First-principles data

Task: estimate the HSE06 result for MnFe2Al in I4/mmm (remark: doubtful: the run may have ended in a false, metastable or unconverged electronic or spin state).
Answer: magnetization M 0.00 Bohr magnetons per atom
As measured, MnFe2Al (L2_1, Fm-3m) has a saturation moment per atom of 0.395 μB.

Task: estimate the r²SCAN result for LaCu2BiO2Te2 in Cmm2 (P4mm configuration).
Answer: lattice parameter a 5.818 Å, b-axis lattice constant 5.819 Å, c-axis length 9.481 Å, D_calc 7.885 g/cm³ and average nearest-neighbour interatomic distance 2.507 Å

Task: estimate the PBEsol result for Sn2Cd3S3Se2 in R3m.
Answer: lattice parameter a 4.206 Å, c-axis length 56.87 Å, D_calc 4.739 g/cm³ and average nearest-neighbour interatomic distance 2.629 Å

Task: estimate the r²SCAN result for In4AlAs4Sb in Imm2.
Answer: cell volume per atom 28.5 A^3/atom

Q: What does PBEsol give for Nb12MoW3 in I4/mmm ((001) biaxial strain, ε∥ = +1%, ε⊥ = 0)?
A: The D(E) averaged from about 0.4 eV below to about 0.4 eV above EF is 1.112 states/eV per atom, the strain-induced change in total energy is 4.090 meV per atom and the mean in-plane normal stress in the tension-positive convention is 4.516 GPa.

Q: What does rev-vdW-DF2 give for Mo2Co5Rh in Amm2?
A: The magnetization M is 0.20 Bohr magnetons per atom.

Task: estimate the r²SCAN result for Si5C2Sn3 in Cm.
Answer: cell volume per atom 18.8 A^3/atom

Q: What does HSE06 give for Na2InNiF8 in P2/m (at the lattice parameters of Ag2InNiF8)?
A: The calculated bandgap energy is 3.21 eV.